[r2SCAN+U] monoclinic Na2Ni3(PO4)2(OH)2 (space group C2/m, No. 12): bandgap pressure coefficient α_P = 4.5 meV/GPa, theoretical volume deformation potential of the band gap a_V = -0.43 eV, theoretical direct band gap deformation potential ∂E_g,dir/∂ln V = -0.47 eV, logarithmic derivative of the magnetic moment with respect to volume = 0.00, modulus of hydrostatic compression = 96.1 GPa